Computed values

[r²SCAN] orthorhombic Hf4GaN2 (131) (space group Cmcm, no. 63): surface energy γ = 1.97 J/m2
[r2SCAN+rVV10] orthorhombic CuAsTe (312) (space group Pnma, no. 62): surface energy γ = 0.54 J/m2
[r²SCAN] antiperovskite Ti3InC (310): surface energy γ = 2.35 J/m2
[r²SCAN] Rh5B4 (space group P63/mmc), (10-18) surface: surface energy γ = 2.13 J/m2
[GGA-PBEsol] Cu3As (space group I-43d), (110) surface: surface energy γ = 0.89 J/m2
[r²SCAN] cubic WCr2 (100) (space group Fd-3m, no. 227), no spin: surface energy γ = 3.55 J/m2
[r²SCAN] orthorhombic CsSrI3 (131) (space group Cmcm, no. 63): surface energy γ = 0.19 J/m2
[r²SCAN] hexagonal NaMo3S3 (10-10) (space group P6_3/m, no. 176): surface energy γ = 0.16 J/m2